With PBEsol, we obtain for an AlAg$_{2}$(001) slab (C2/c, no. 15) (4.6 Å film) (remark: doubtful) a workfunction of 4.63 eV.
Calculations on the (100) surface of BaMgGa3 (I-4m2) (13.5 Å film) with PBEsol yield a workfunction of 3.48 eV.
With r2SCAN+rVV10, we obtain for an Al$_{2}$ZrSi(100) slab (I4/mmm, no. 139) (9.6 Å film) a workfunction of 4.54 eV.
With BEEF-vdW, we obtain for a CoRhRu(100) slab (I4mm, no. 107) (9.2 Å film) a workfunction of 4.76 eV.
With HSE06, we obtain for a ZrHf$_{3}$CN$_{2}$(11$\bar{2}$0) slab (R3m, no. 160) (8.0 Å film) a workfunction of 3.38 eV.
Calculations on the (010) surface of CuTiGe (Pnma) (5.7 Å film) with r2SCAN+SOC yield a workfunction of 4.45 eV.
Calculations on a Ga$_{6}$AuRu$_{5}$(001) slab (Immm, no. 71) (6.4 Å film) with HSE06 yield a workfunction of 4.76 eV.
With PBEsol, we obtain for a Co$_{3}$Rh(0001) slab (P6$_{3}$/mmc, no. 194) (8.1 Å film) a workfunction of 5.06 eV.
Calculations on a RuMo$_{4}$Nb$_{5}$(101) slab (P4/mmm, no. 123) (12.5 Å film) with r2SCAN+SOC yield a workfunction of 3.56 eV.
Calculations on a (110) slab of AuLa$_{2}$Ge (about 10 Å thick (on the ordered crystal's own axes), with Lu for the outermost La) with r2SCAN yield a workfunction of 3.75 eV.
Calculations on an AgRuScY(110) slab (P4mm, no. 99) (7.0 Å film) with HSE06 yield a workfunction of 3.60 eV.
With TM, we obtain for the (110) surface of PdNiSb (F-43m) (8.3 Å film) a workfunction of 4.78 eV.
Calculations on the (100) surface of CoAuCu4Sn6 (C2/m) (6.2 Å film) with HSE06 yield a workfunction of 4.39 eV.
Calculations on a Sn$_{2}$Nb(100) slab (I4/mcm, no. 140) (10.3 Å film) with PBEsol yield a workfunction of 4.59 eV.
Calculations on the (100) surface of RuO2 (C2/m) (20.7 Å film) with vdW-DF-cx yield a workfunction of 5.68 eV. Measurements on RuO2 (P42/mnm) find a work function of 4.8 eV.
Calculations on a Mo$_{3}$TaTi$_{2}$(11$\bar{2}$0) slab (P3m1, no. 156) (6.8 Å film) with HSEsol yield a workfunction of 4.87 eV.
With HISS, we obtain for a CrTi$_{4}$N$_{5}$(110) slab (I4/mmm, no. 139) (8.4 Å film) (remark: not the ground state) a workfunction of 2.76 eV.
With HISS, we obtain for a (010) slab of Sn$_{4}$Au (about 12 Å thick, with Sb for the outermost Sn) a workfunction of 4.62 eV.
Calculations on the (100) surface of Mg2In5Bi (Pbam) (10.2 Å film) with PBEsol (remark: doubtful: the cells may differ in a second way, such as a distortion that only some of them made, so their differences needn't come from the stated change) yield a workfunction of 3.89 eV.
With SOGGA, we obtain for a Hf$_{4}$C$_{3}$N(110) slab (P4/mmm, no. 123) (6.9 Å film) (remark: doubtful) a workfunction of 3.31 eV.
With r2SCAN+D3(BJ), we obtain for an Al$_{3}$Rh(11$\bar{2}$0) slab (P6$_{3}$/mmc, no. 194) (8.5 Å film) a workfunction of 4.57 eV.
Calculations on the (010) surface of LaY5Bi6 (C2/m) (6.7 Å film) with optB88-vdW yield a workfunction of 4.01 eV.
Calculations on a Pd$_{3}$Pt$_{3}$Mo(0001) slab (P6$_{3}$/m, no. 176) (11.2 Å film) with r2SCAN yield a workfunction of 5.16 eV.
With r2SCAN, we obtain for a (0001) slab of RhIr$_{3}$ (about 11 Å thick) a workfunction of 5.55 eV.
Calculations on an Al$_{5}$V$_{4}$(001) slab (I4/mmm, no. 139) (5.3 Å film) with v2-sregTM yield a workfunction of 4.37 eV.
Calculations on an Al$_{5}$Rh$_{6}$Mn(010) slab (Cmmm, no. 65) (6.3 Å film) with r2SCAN yield a workfunction of 4.83 eV.
Calculations on an Al$_{8}$Ir$_{2}$V(001) slab (Immm, no. 71) (5.5 Å film) with HISS+SOC yield a workfunction of 4.54 eV.
With BEEF-vdW, we obtain for the (001) surface of Ni6AuZn5 (P2/m) (12.5 Å film) (remark: doubtful: the cells may differ in a second way, such as a distortion that only some of them made, so their differences needn't come from the stated change) a workfunction of 4.81 eV.
Calculations on the (100) surface of LaCuCoP2 (I-4m2) (5.9 Å film) with r2SCAN (remark: doubtful) yield a workfunction of 3.77 eV.
Calculations on a MoAs$_{2}$(010) slab (C2/m, no. 12) (6.6 Å film) with HSE06 yield a workfunction of 4.61 eV.
Calculations on a SnNi$_{2}$(11$\bar{2}$0) slab (P6$_{3}$/mmc, no. 194) (8.5 Å film) with PBEsol yield a workfunction of 4.75 eV.
With PBEsol, we obtain for the (10-10) surface of Y6GaSb2 (P-62m) (21.2 Å film) a workfunction of 3.18 eV.